[BEEF-vdW] tetragonal In2PSb (I-42d, #122): compression modulus = 44 GPa